Simulation summary

1. gas-phase silylation Cu(dmap)2 + SiH2Cl2 → Cu(SiHCl2)(dmap) + Hdmap, Hdmap: 1-dimethylamino-2-propanol, dmap: 1-dimethylamino-2-propoxide: ωB97M-V//ωB97X-D3(BJ) (remark: not checked against measurements) relative enthalpy of the transition state at 298 K, doublet path, step 1/2, versus separated reactants 35.0 kJ mol⁻¹
2. As-substituted 2H-MoS2 (P63/mmc, 1.56% of S replaced, N_As = 5.8×10²⁰ cm⁻³), bulk layered crystal, periodic array of neutral dopants, at the undoped r2SCAN+rVV10 lattice, no spin-orbit coupling: r2SCAN on r2SCAN+rVV10 geometries (remark: the same calculation in HSE06 missed its lab check) rigid-band optical mass of the undoped host at the same hole density 0.845 m_e, bare plasma energy for the same number of holes in the rigid bands of the undoped host 0.970 eV
3. non-passivated (11-20) surface of 4H-SiC, C atom (in C2H3O2; bonded to 2 O and C, and to C of the surface) of reacted acetic acid (split into C2H3O2 (on C and Si) and H (on C)), coverage 0.93 per nm²: r2SCAN ΔSCF on r2SCAN+rVV10 geometries (remark: other products may be lower) C 1s BE (vs. E_vac of the adsorbate-free surface, one-point calibration to experiment) 293.41 eV, binding energy offset of the carbon 1s photoemission peak from the substrate's own peak 5.60 eV, initial-state contribution to the substrate-referenced carbon 1s binding-energy shift 4.56 eV, final-state term of ΔE_B(C 1s) relative to the substrate peak 1.04 eV
4. gallium zinc oxide (amorphous, 2 Ga per 1 Zn), Ga atom (neighbours O at 1.80, 1.86, 1.86 and 1.98 Å; nearest metal Ga at 2.99 Å; 2.76 Å from the defect) at an O vacancy (charge +2; the missing O was bonded to 2 Ga and 1 Zn; nearest metals Zn at 1.9 Å, Ga at 2.5 Å, Ga at 2.8 Å, Ga at 2.8 Å and Ga at 3.2 Å): r2SCAN (remark: such values missed their lab check; a learned potential made the glass) C_Q (e²qQ/h) of ⁷¹Ga 22.2 MHz, electric field gradient asymmetry parameter 0.76
5. zinc(II) selenide, nitrogen at the selenium position next to lithium at the zinc position, in its lowest form at each charge: DD-r2SCAN (remark: not checked against measurements) relaxation volume in charge state -1 with the Fermi level at the valence band maximum -20.9 Å3, charge-state -1 relaxation volume, Fermi level pinned to the conduction band edge -32.1 Å3, biaxial strain coefficient of the formation energy ((001) plane, tensile strain positive) in charge state -1, Fermi energy at the valence-band maximum 72 meV/%, strain derivative of the defect formation energy for uniaxial stress along [110] (tensile strain positive), charge state -1, E_F at the VBM, minimum over defect orientations 30 meV/%, maximum strain derivative of the defect formation energy over orientations, uniaxial tension along [110], charge state -1, Fermi level at the VBM 42 meV/%
6. indium gallium oxide (amorphous, 1 In per 5 Ga), O atom (bonded to 3 Ga; 2.61 Å from the defect) at an O vacancy holding one H (charge +1; as H on metal; the missing O was bonded to 3 Ga; nearest metals Ga at 1.8 Å, Ga at 1.9 Å, Ga at 2.2 Å, Ga at 3.6 Å and Ga at 3.8 Å): LAK on r2SCAN geometries (remark: such values missed their lab check; a learned potential made the glass) ¹⁷O quadrupole coupling constant (C_Q) 4.92 MHz
7. MoF5* + Al* → MoF4* + AlF* over Mo(110) at an Al precoverage of 14.3 per nm², 1.12 nm² cell: harmonic transition-state theory on r2SCAN+rVV10//rev-vdW-DF2 (remark: the same calculation in rev-vdW-DF2 missed its lab check on clean surfaces' barriers; an adsorbed state may be short-lived; it may split as it lands; may be too fast, as any rise to the separated fragments isn't counted) lg(k_f/s⁻¹) at 200 °C, site-normalised, unit coverages 5.4, lg(k_f/s⁻¹) at 300 °C, site-normalised, unit coverages 6.8, lg(k_f/s⁻¹) at 400 °C, site-normalised, unit coverages 7.7
8. the gas-phase dissociative ionization e⁻ + PdCpH → PdH + Cp⁺ + 2 e⁻: B2GP-PLYP-D3(BJ)//ωB97X-D3(BJ) (remark: not checked against measurements) thermochemical threshold E_th(0 K) 10.48 eV
9. indium zinc oxide (amorphous, 1 In per 1 Zn), O atom (neighbours Zn at 1.99 Å (which has 4 O), Zn at 2.05 Å (4 O), Zn at 2.06 Å (4 O), In at 2.26 Å (5 O)), defect-free, quenched sample 6: LAK ΔSCF on r2SCAN geometries (remark: not checked against measurements; a learned potential made the glass) ΔE_B(O 1s) with respect to the pristine-film O average 0.01 eV
10. calcium-doped wurtzite ZnO (8.33% of cation sites), (0001) film at +2% biaxial strain, one quasi-random Zn44Ca4O48 cell, uniform polarization reversal through the layered hexagonal structure: PBEsol (remark: the same calculation in r2SCAN+rVV10 missed its lab check; real films switch at far lower fields) intrinsic switching field from the maximum slope of the energy path, forward 17.3 MV/cm, intrinsic coercive field from max. dE/dP along the path, backward switching 17.5 MV/cm
11. regular Si-Si bond + F, near the SiO2/Si0.75Ge0.25(001) interface (Si0.75Ge0.25 strained to Si), 1.6 Å into the Si0.75Ge0.25 from interface 1: HISS (remark: one site in one model; its depth differs with its charge; the same calculation in HSE06 missed its lab check) (+1/-1) charge transition level above the VBM of Si0.75Ge0.25 0.86 eV
12. amorphous In-Ga oxide (In:Ga = 1:1), Ga atom (bonded to 4 O; 2.94 Å from the defect) at an O vacancy with one H 4.3 Å away (charge -1; as H on metal; the missing O was bonded to 1 In and 2 Ga; the metals nearest to the vacant site are Ga at 1.6 Å, Ga at 1.7 Å, In at 1.8 Å, Ga at 2.7 Å and Ga at 4.2 Å): LAK on r2SCAN geometries (remark: such values missed their lab check; a learned potential made the glass; metals trap two of the electrons, and in HSE06 such forms are almost never as stable as charge +1) C_Q (e²qQ/h) of ⁷¹Ga 9.9 MHz
13. cubic diamond (carbon), aluminum on a lattice site next to aluminum on a lattice site, charge +1, spin 1/2, about Cs symmetry, nucleus: C with 3 C at 1.49 to 1.63 Å and 2 Al at 1.79 to 2.26 Å, 4.17 Å from the atom with the most spin: r2SCAN on HSE06 geometries local spin population from Voronoi analysis 0.035 electrons
14. β-Ga2O3 [C2/m], Fe on Ga's site next to Li on Ga's site, charge -2, spin 5/2, on the Ga site with 6 O at a mean 2.00 Å and the Ga site with 6 O at a mean 2.00 Å, about C1 symmetry, nucleus: O with 2 Ga at 1.82 to 1.92 Å and 1 Fe at 2.03 Å, 2.03 Å from the atom with the most spin: HSE06 p-orbital spin population in the atom's PAW sphere 0.075 electrons
15. transition state of the gas-phase protolysis Nb(N(CH3)2)5 + H2O2 → Nb(N(CH3)2)4(OOH) + HN(CH3)2, singlet path: ωB97X-D3(BJ) H-N distance (forming bond) 1.28 Å, Mayer bond order (MBO) of the H–N bond being formed 0.43
16. hydroxylated α-Al2O3(0001) surface (15.3 bridging OH nm⁻²), reaction O-H* + O-GaMe2* → (O)2GaMe* + CH4 (later ligand exchange; following O-H* + GaMe3 → O-GaMe2* + CH4; the grafted Ga is bonded to one O and one OH of the surface), 1.37 nm² cell: RPBE//r2SCAN+rVV10 (remark: not checked against measurements) overall reaction energy to separated products, best site found -1.13 eV